Computed values

Within LDA, Co₂Fe₃ [P-3m1, no. 164] is found to have a calculated bandgap energy of 0.00 eV.

Mg₂O₄Pd [Cmmm, no. 65] was studied in LDA, where its calculated bandgap energy equals 1.62 eV.